Simulation summary

* 4H-carborundum, O interstitial defect paired with a N substitutional on C, 4H polytype, charge 0, spin 1/2, on the quasi-cubic site of C, about Cs symmetry, nucleus: Si with 1 N at 1.81 Å and 3 C at 1.87 Å, 2.73 Å from the atom with the most spin: HSE06 (remark: this charge is never the stable one) N↑ − N↓ in the atom's Voronoi cell 0.061 electrons, PAW-sphere s spin population of the atom 0.001 electrons, p-projected spin magnetization within the atom's PAW sphere 0.007 electrons, atomic d spin population ρ_d (PAW sphere) 0.011 electrons
* gaseous Co(PF3)3⁻, singlet, anion of: tris(trifluorophosphine)cobalt: ωB97X-D3(BJ) Co–P distance (center to ligand) 1.994 Å, angle P-Co-P 112 degrees
* Ru(CH3NC(CH3)NCH2)(Me-amd)(CO)2 adsorbed on Ru(10-15), Me-amd: N,N'-dimethylacetamidinate: optB88-vdW//rev-vdW-DF2 (remark: the same calculation in rev-vdW-DF2 missed its lab check; some starts fell apart, so it may be short-lived) reaction energy of formation from solid ruthenium and the gases CH4, NH3, H2O and H2 7.50 eV
* gallium mononitride in F-43m, coherent twin interface on the (111) plane, a rotation twin, repeated every 34 Å: HSE06 on r²SCAN geometries (remark: not checked against measurements) calculated band gap of the unfaulted crystal 3.017 eV
* hexagonal moly disilicide, F interstitial defect, in the growth that favours it most, with chemical potentials relative to the elements of -4.11 eV for F: r²SCAN with HSE06 band edges (remark: an unsure finite-size correction; a lower state may be missing; not checked against measurements) formation energy in the +1 charge state with the Fermi level at the valence band maximum 6.17 eV, formation energy in the 0 charge state with the Fermi level at the valence band maximum 6.39 eV, formation energy in the -1 charge state with the Fermi level at the valence band maximum 6.59 eV, formation energy with the Fermi level at midgap 6.32 eV
* hydroxylated monoclinic HfO2(-111) surface (2.3 terminal OH/nm², 2.3 bridging OH/nm²), C atom (bonded to O and Ru; one of 3 alike) of intact adsorbed tricarbonyl(2,3-dimethylbutadiene)ruthenium, coverage 0.76 per nm²: r²SCAN ΔSCF on r²SCAN+rVV10 geometries (remark: not checked against measurements; less sure, as electrons probably drifted into a level that the hole pulls down) core-level C 1s binding-energy shift (relative to C bonded to O and Ru in gaseous Ru(dmbd)(CO)3) -0.02 eV, final-state (screening) part of the C 1s shift (relative to C bonded to O and Ru in gaseous Ru(dmbd)(CO)3) -1.19 eV
* organosilicate glass (SiCOH) with CH2 as a quarter of its bridges (modelled as Si32C16O48H32), one Xe atom, at one cell's bottleneck, in a ring of 12 Si, 3 C and 9 O atoms, centred 1.57 Å from the nearest atom of the undisturbed glass, closest contact Xe to H 2.62 Å, at the transition state: r²SCAN+rVV10 (remark: the glass is a bond-switching model) QTAIM charge of Xe 0.04 e, max. glass-atom displacement 1.17 Å, glass-network distortion energy ΔE_dist 0.52 eV
* AlMe3 adsorbed on GaAs(110), with one OH on each top Ga and one H on each top As, coverage 0.74 per nm², intact: r²SCAN+rVV10 (remark: the surface is metastable, as it has a lower form; at best metastable, as a reacted form is lower in r2SCAN+rVV10) Bader charge on the adsorbate (net, positive for electron loss) 0.02 e, E_vac(after adsorption) − E_vac(before adsorption) 0.52 eV
* clean TiO2-terminated (001) surface of tetragonal SrTiO3, etch step COF2(g) → COF (on 1 O and 1 Ti) + F (on 1 Ti) (COF2 breaking its C-F bond), 1.21 nm² cell: rev-vdW-DF2//r²SCAN+rVV10 (remark: not checked against measurements) E(product) − E(separated reactants) -2.67 eV
* La3Sn5 in Cmcm, r2SCAN structure, axes b < a < c: r2SCAN Sharvin conductance per unit area through the (111) plane 0.273 ×10¹⁵ S/m²
* trimethylsilylated amorphous SiO2 (2.1 OSiMe3 nm⁻², 2.1 OH nm⁻²), band of the bend of OH bonded to Si (mixed with the motion of the slab's own bonds; Si-O stretch of OH bonded to Si; one mode per cell), 1.5 nm² cell: PBEsol (remark: such values missed their lab check in r2SCAN+rVV10; one small patch, and a learned potential made the glass) wave number (harmonic) 990 cm⁻¹
* wurtzite GaN with Er on 8.33% of the cation sites, stress-free, one quasi-random Ga44Er4N48 cell: LDA (remark: not checked against measurements) c-axis longitudinal speed of sound under open-circuit conditions 7.27 km s⁻¹
* amorphous Si3N4 with 4.3 NH2 and 4.3 NH per nm², etch step (*N)2(*NH)SiF + HF(g) + H2O(g) → (*N)(*NH)SiF2 + *NH + H2O(g) (HF breaking the Si-N back bond (to *N), with H2O as the proton's relay), at the Si that starts bonded to F at 1.61, N at 1.70, N at 1.78 and N at 1.82 Å, whose 1.78 Å bond breaks, 1.16 nm² cell: transition-state theory on RPBE//r²SCAN+rVV10 (remark: r2SCAN+rVV10 missed its lab check on barriers; a lower path may exist; its edge-sharing tetrahedra may be unusually reactive; one patch of a glass that a learned potential made; one site of one small amorphous model; the surface is metastable, as it has a lower form) common logarithm of the rate coefficient in s⁻¹ for crossing the barrier from the adsorbed state at 25 °C -18.3, common logarithm of the rate coefficient in s⁻¹ for crossing the barrier from the adsorbed state at 250 °C -5.5, common logarithm of the rate coefficient in s⁻¹ for crossing the barrier from the adsorbed state at 600 °C 1.3
* reaction (CH3)3CNH2* + O* → CH3C(CH2)(CH3)NH2* + OH* on the Mo(110) surface: RPBE//rev-vdW-DF2 barrier height from the separately adsorbed reactants 1.75 eV
* vacant O site with F introduced at the defect near the boundary between Si4O5N2 and (001)-oriented Si, 0.3 Å into the amorphous Si4O5N2 from interface 1: TASK (remark: one site in one model; the same calculation in HSE06 missed its lab check) ε(0/-1) − E_VBM, Si 0.72 eV
* Mg/Ta co-substituted rutile TiO2 (2 Mg and 4 Ta per 12 f.u., each replacing one Ti), lowest arrangement found, stress-free, space group Cmmm, the ideal rutile cell's axes a ≤ b, single domain at 0 K and fixed strain: PBEsol (remark: the same calculation in r2SCAN+rVV10 missed its lab check; undoped rutile TiO2 comes out much too soft) dielectric constant along b between fields of ±1 MV/cm 134, b-axis polarization induced by an electric field of 1 MV/cm 11.78 μC/cm², volumetric capacitive energy density at 1 MV cm⁻¹ along b 5.01 J/cm³
* polar orthorhombic (Pca21) ZrO2 with Ti on 6.25% of the cation sites, stress-free, one quasi-random Zr30Ti2O64 cell, uniform polarization reversal with the polar and spacer layers swapping roles: PBEsol (remark: not checked against measurements) energy offset of the reversed-polarization state from the starting state, without dopant migration 0.0 meV per formula unit, half the switched polarization along c 53.7 μC/cm²
* gaseous NiMe2, name: dimethylnickel: PBE0-D3(BJ)//ωB97X-D3(BJ) (remark: not checked against measurements) vertical photodetachment energy of the anion 1.56 eV
* I-for-S substitution in a freestanding 1T-phase SnS2 monolayer: r²SCAN+rVV10 (remark: not checked against measurements) E_f (q = 0) vs. solid I and α-S 0.93 eV
* β-gallium sesquioxide in C2/m, C substitutional on O, on the O site with 3 Ga neighbours at a mean 1.91 Å, net spin 0 μB at charge +4 and 1 μB at charge +3, in a metastable form at charge +4: r2SCAN (remark: it has rearranged away from the named sites; one charge is never the lowest (negative U); an unsure charge correction) total mass-weighted distortion ΔQ (+4/+3) 2.93 amu^½ Å, largest atom displacement on changing charge state, +4/+3 0.19 Å
* amorphous InGaZnO4, O atom (bonded to 1 In and 3 Zn; 3.68 Å from the defect) at interstitial H (charge -1; as a hydroxyl; nearest metals Ga at 2.3 Å, Ga at 2.5 Å, Zn at 2.8 Å, In at 2.9 Å and In at 3.0 Å): r2SCAN (remark: not checked against measurements; a learned potential made the glass; it may ionize in a larger cell; metals trap two of the electrons, and in HSE06 such forms are almost never as stable as charge +1; includes a lasting rearrangement of the glass; without the cell's charged background, about 0.2 eV higher per unit of positive charge; with the core hole its sign may differ) initial-state contribution to the O 1s binding energy shift from the average over O atoms in the defect-free film -0.59 eV, change in the atom's initial-state O 1s binding energy on introducing the defect -0.09 eV
* Si-terminated tetragonal WSi2(112) with Ga substituted for one first-layer Si atom: BEEF-vdW on rescaled rev-vdW-DF2 geometries (remark: the same calculation in rev-vdW-DF2 missed its lab check on pure metals) reaction energy of Ga-for-Si substitution by GaH3 gas, with 3/2 H2(g) and solid Si as by-products -1.73 eV, seg. energy (ref. like site at depth 4.4 Å, negative favors this site) -1.11 eV
* amorphous Ga-Zn oxide (Ga:Zn = 1:2), Zn atom (bonded to 4 O; 2.35 Å from the defect) at interstitial H (charge -1; as a hydroxyl; nearest metals Ga at 2.3 Å, Zn at 2.4 Å, Ga at 2.7 Å, Ga at 2.8 Å and Zn at 2.9 Å): r2SCAN (remark: not checked against measurements; a learned potential made the glass; metals trap two of the electrons, and in HSE06 such forms are almost never as stable as charge +1; without the cell's charged background, about 0.2 eV higher per unit of positive charge; with the core hole its sign may differ) initial-state contribution to the Zn 1s binding energy shift from the average over Zn atoms in the defect-free film 0.15 eV, change in the atom's initial-state Zn 1s binding energy on introducing the defect 0.20 eV
* regular Al-O bond near the interface of Al2O3 on As-terminated In0.5Ga0.5As(001), 1.0 Å into the amorphous Al2O3 from interface 1, the upper As-terminated (001) face of In0.5Ga0.5As against Al2O3, total charge 0, reaction: Al-O + H2 → Al-H + H-O: r²SCAN+rVV10 (remark: one path at one site in one model; the bonds that change differ from those named; not checked against measurements) energy barrier from the initial state to the transition state 2.21 eV, activation energy for the reverse reaction, E_a,r 0.29 eV, total-energy change from initial to final state 1.92 eV
* surface reaction cyclo[CH(SiH2)CHCHCHCH](ads) → Cp(ads) + SiH2(ads) on Si-terminated PtSi(011) in the b < a < c setting: RPBE//rev-vdW-DF2 (remark: a much lower path may exist) reaction barrier measured from the adsorbed reactant 0.93 eV
* the aqueous cleavage of the Si-O bond of Si(CH=CH2)(OH)2-OSiH3 (a cluster model of a low-k film or a silane's monolayer) by HF2⁻, 3 further explicit waters, etchant at 1 mol/L, associative path: PBE0-D3(BJ)/SMD//B3LYP-D4 (remark: this method missed its lab check) Gibbs free energy of the reactant complex relative to the separated reactants at 25 °C 9.0 kJ/mol, Gibbs free energy of the first transition state (Si-F bond formation) relative to the separated reactants at 25 °C 53.5 kJ/mol, ΔG(separated reactants → intermediate adduct) at 25 °C 41.6 kJ/mol, ΔG_TS2 (Si-O breaking + H transfer, T = 25 °C, relative to the free reactants) 50.9 kJ/mol, ΔG(separated reactants → product complex) at 25 °C 10.1 kJ/mol
* reactant complex of the gas-phase reaction Si(CH3)2(N(CH3)2)2 + Si(O)(OSiH3)2 → Si(CH3)2(N(CH3)2)(OSi(OSiH3)2(N(CH3)2)), singlet; second reactant: a molecular model of a silanone, which is an Si=O; surface modeled: silica: ωB97X-D3(BJ) ΔS(298 K, 1 bar) relative to separated reactants -228.7 J/(mol K), Hirshfeld charge of the first reactant fragment 0.44 e
* first-layer C_Si antisite with one dangling bond and three C nearest neighbors close to the SiO2 interface on the polar surfaces of 4H-SiC (model 4), 0.9 Å into the 4H-SiC from interface 1, the Si face, (0001), of 4H-SiC against SiO2, total charge +1, reaction: C-H + H on an anion → bare C + H2: HISS + transition-state theory with a kT/h prefactor (remark: one path at one site in one model; the same calculation in HSE06 missed its lab check) log10 k_−1 (k_−1 in s⁻¹, reverse step, ZPE-corrected) at 125 °C -0.3, log10 k_−1 (k_−1 in s⁻¹, reverse step, ZPE-corrected) at 400 °C 5.3
* (Gd,Sc):HfO2, tetragonal P42/nmc, 3.12% Gd plus 3.12% Sc cation-site substitution with compensating vacancies on 1.56% of O sites, stress-free, one quasi-random Hf30GdScO63 cell: r2SCAN (remark: not checked against measurements; the tetragonal cell is distorted, and is tetragonal only on average; 4f levels left out) calculated band gap E_g (counting any defect levels) 4.8 eV
* the gas-phase dissociative electron attachment e⁻ + AlEt3 → AlEt2⁻ + C2H5: PBE0-D3(BJ)//ωB97X-D3(BJ) (remark: not checked against measurements) thermodynamic threshold energy at 0 K 2.21 eV
* reaction RuCl3Br(g) + e⁻ → RuCl2Br(g) + Cl⁻(g): ωB97M-V//ωB97X-D3(BJ) (remark: not checked against measurements; a ground state's spin is unsure) thermodynamic threshold energy at 0 K -1.21 eV
* NiAs-type rhodium monotelluride, r2SCAN structure: r²SCAN with spin–orbit coupling Sharvin conductance per unit area through the (0001) plane 0.833 ×10¹⁵ S/m², Sharvin conductance per unit area through the (10-10) plane 0.627 ×10¹⁵ S/m², Sharvin conductance per unit area through the (11-20) plane 0.641 ×10¹⁵ S/m², Sharvin conductance per unit area through the (10-11) plane 0.672 ×10¹⁵ S/m²